Computed values

crystal  method  charge on Mo in the first product from Hirshfeld population analysis [e]  interatomic distance R(Si-Cl) of the newly created bond in the second product [Å]  Si-Cl Mayer BO (bond formed, product 2)  Hirshfeld charge on Si in the second product [e]
abstraction reaction MoCl₄ + SiCl₃ → MoCl₃ + SiCl₄ in the gas phase  ωB97X-D3(BJ)  0.56  2.02  1.25  0.34